compound & space group & case & theory & remark & result \\
\hline
the gas-phase reaction AlMeCl2 → AlCl2 + Me & - & - & a collision-limit estimate on ωB97M(2)//PBE0-D3(BJ) & not checked against measurements & upper bound on log10(k∞/s⁻¹) at 200 °C -21.0; upper bound on log10(k∞/s⁻¹) at 300 °C -14.2; upper bound on log10(k∞/s⁻¹) at 400 °C -9.4 \\
amorphous InGaZnO4 of low density (5.24 g/cm³) & - & O atom (bonded to 1 In, 1 Ga and 1 Zn at 1.83 to 2.13 Å), defect-free, quenched sample 3 & LAK on r2SCAN geometries & such values missed their lab check; a learned potential made the glass & C_Q (e²qQ/h) of ¹⁷O 4.29 MHz \\
wurtzite GaN & P6$_3$mc & gallium-on-nitrogen antisite, charge +2, spin 1, about C3v symmetry, nucleus: N with 4 Ga at 1.89 to 2.00 Å, 3.15 Å from the atom with the most spin, mean of 3 alike & DD-PBE0 on HSE06 geometries & - & ¹⁴N isotropic hyperfine coupling constant 1.30 MHz; ¹⁴N anisotropic hyperfine constant b (A∥ = a + 2b) 0.27 MHz; ¹⁴N NQCC -0.67 MHz; Voronoi spin population of the atom 0.012 electrons \\
dissociation of adsorbed SiIN(CH$_3$)$_2$ into adsorbed N(CH$_3$)$_2$ and SiI on Si-terminated C49 TiSi$_2$(021) (lattice parameters a < c < b) & - & - & optB88-vdW//rev-vdW-DF2 & the same calculation in rev-vdW-DF2 missed its lab check & forward barrier E$_a$,fwd, referenced to the adsorbed reactant 0.32 eV \\
monoclinic ZrO2 & P21/c & F on O's site next to interstitial H, charge +1, spin 1/2, on the O site with 3 Zr at a mean 2.09 Å, about C1 symmetry, nucleus: Zr with 7 O at 2.07 to 2.31 Å, 3.31 Å from the atom with the most spin & r2SCAN on HSE06 geometries & this charge is never the stable one & Voronoi spin population of the atom 0.059 electrons \\
a single Pt adatom on one layer of pseudomorphic Pt on Ir(111) & - & - & r2SCAN+rVV10 & not checked against measurements; the added element's arrangement is assumed & hopping barrier along the easiest diffusion direction 0.269 eV \\
baddeleyite-type HfO$_2$ & - & rhodium interstitial defect, spin-polarized, total moment 1 μB at charge state 0 and 0 μB at charge state -1 & DD-r2SCAN & one charge is never the lowest (negative U); a lower electronic state was found; such values missed their lab check & E$_{abs}$ for electron photoemission to the conduction band from q = -1 (vertical) 3.22 eV \\
c-Si & - & defect pair of a lattice vacancy and a fluorine interstitial defect, charge 0, spin 1/2, about Cs symmetry, nucleus: Si with 3 Si at 2.35 to 2.48 Å, 3.84 Å from the atom with the most spin, mean of 2 alike & DD-PBE0 on HSE06 geometries & - & Voronoi spin population of the atom 0.022 electrons \\
gaseous Rh(allyl)2 & - & name: bis(allyl)rhodium & ωB97M-V//ωB97X-D3(BJ) & not checked against measurements & AIE 6.28 eV; vertical electron affinity 1.16 eV; adiabatic electron affinity E$_{ea}$ 1.47 eV; anion VDE 1.53 eV \\
bond scission of adsorbed SiI$_3$ that gives SiI$_2$* and I* on copper (111) & - & - & harmonic transition-state theory on rev-vdW-DF2 & this method missed its lab check on barriers; the path may rise further; only an estimate, as no saddle converged; further bonds break past the saddle & log10 of the rate constant of the forward reaction in s⁻¹ at 200 °C 12.1; log10 of the rate constant of the forward reaction in s⁻¹ at 300 °C 12.1; log10 of the rate constant of the forward reaction in s⁻¹ at 400 °C 12.1; common logarithm of the rate constant of the back reaction in s⁻¹ per site, at 300 °C and unit coverages 9.4 \\
a-SiO$_2$ (4.1 OH/nm²) & - & tetrakis(dimethylamido)hafnium adsorbed on a full inhibitor layer of butanoic acid (bound by nPrCOOH + OH* → C4H7O2* + H2O; 3.4 per nm²), supercell area of 1.45 nm² & transition-state theory on ωB97M-V//r2SCAN+rVV10 & not checked against measurements; one patch of a glass that a learned potential made; the slab has a lower form; with estimated vibrations & Arrhenius activation energy of molecular desorption at 250 °C 0.86 eV; log10 of the rate coefficient for molecular desorption in s⁻¹ at 150 °C 8.8; log10 of the rate coefficient for molecular desorption in s⁻¹ at 250 °C 10.8; log10 of the rate coefficient for molecular desorption in s⁻¹ at 350 °C 12.1 \\
Si dangling bond with mixed Ge/O/Si backbonding near the interface of a HfO$_2$/SiO$_2$ stack on Si$_{0.75}$Ge$_{0.25}$(001) pseudomorphic to Si & - & 0.6 Å into the Si0.75Ge0.25 from interface 1, the upper (001) face of Si0.75Ge0.25 against SiO2, total charge 0, reaction: among the atoms of Si-Cl + H2O, a step that breaks Si-Cl and O-H and forms Si-O, Hf-Cl and O-H & HISS & one path at one site in one model; not checked against measurements & reactant-state energy measured from the neutral passivated site and a gas-phase H$_2$O molecule at infinite separation 0.28 eV; E$_{final}$ − [E(isolated neutral passivated site) + E(H$_2$O, gas)] -1.90 eV \\